DFT results

B3LYP-D4/C-PCM run on intermediate in the aqueous cleavage of the Hf-O bond of Hf(OH)3-OAl(OH)2(H2O) (a cluster model of doped or mixed HfO2) by H3PO4, 3 further explicit waters, etchant at 1 mol/L, a path on which the metal first binds the new group; at this point: with the bond whole and a new group other than water on the metal finished: distance between the central Hf and the leaving O = 2.153 Å
ωB97X-D3(BJ) run on metathesis reaction Hf(CH3O)2(CH3)2 + Al(CH3)3 → Hf(CH3O)(CH3)3 + Al(CH3O)(CH3)2 in the gas phase finished: first reactant's reacting Hf–O bond length = 1.92 Å, Mayer bond order (MBO) of the reactive Hf–O bond in the first reactant = 1.03, Hirshfeld partial charge on the Hf atom of the first reactant = 0.81 e, Al–C bond length (reacting bond, second reactant) = 1.96 Å, Al–C Mayer bond order in the second reactant (reacting bond) = 1.05, charge on the aluminum centre in the second reactant by Hirshfeld partitioning = 0.59 e
B3LYP-D4/C-PCM run on fourth intermediate in the aqueous cleavage of the Hf-O bond of Hf(OH)3-OHf(OH)3 (a cluster model of HfO2) by H3PO4, no further explicit waters, etchant at 1 mol/L, a path on which the metal first binds the new group; at this point: with the bond whole and a new group other than water on the metal finished: distance between the central Hf and the leaving O = 2.122 Å
B3LYP-D4/C-PCM run on intermediate IM2 in the attack of HF on Hf(OH)3-OHf(OH)3 (a molecular model of HfO2) leading to Hf–O cleavage in water, 4 further explicit waters, etchant at 1 mol/L, a path on which the metal first binds the new group; at this point: with the bond whole and a new group other than water on the metal finished: distance between the central Hf and the leaving O = 2.505 Å, length of the new Hf-F bond = 2.019 Å, angle subtended at the central atom by the added group and the leaving group = 82 deg
B3LYP-D4/C-PCM run on reaction intermediate for cleavage of the Hf–O bond in HfF3-OHf(OH)3 (HfO2 cluster model) by HCl in aqueous solution, 3 further explicit waters, etchant at 1 mol/L, its parts already together, a path on which the metal first binds the new group; at this point: with the bond whole and a new group other than water on the metal finished: distance between the central Hf and the leaving O = 2.134 Å, length of the new Hf-Cl bond = 2.495 Å, angle subtended at the central atom by the added group and the leaving group = 169 deg
ωB97X-D3(BJ) run on gas-phase reaction Hf(CH3O)(MeCp)2(CH3) + cyclo[OSiH2OSiH2OSiH2] → Hf(OSiH2OSiH2OSiH2OCH3)(MeCp)2(CH3), second reactant: a molecular model of a siloxane ring of three Si; surface modeled: silica finished: separation in the product of the hafnium and oxygen atoms whose bond was cleaved = 4.50 Å, Mayer bond order of the broken Hf-O bond in the product = 0.00, Hf–O internuclear separation for the product's new bond = 1.99 Å, Mayer bond order of the product's new hafnium–oxygen bond = 0.87, Si–O internuclear separation for the product's new bond = 1.64 Å, Mayer bond order of the product's new silicon–oxygen bond = 1.15